When Mn5Sb [Cmmm] is calculated with DFT (r2SCAN), the ΔEf is -0.06 eV per atom.
We ran DFT (r2SCAN) on LaAuN [P4/nmm] and found that its ΔEf is -1.01 eV per atom.